First-principles data

Within r2SCAN meta-GGA, Ce on Al's site in rhombohedral LaAlO3 (R-3c) is found to have a Bader charge of the Ce atom in charge state +1 of 2.26 e and a Bader charge of the Ce atom in charge state 0 of 1.99 e.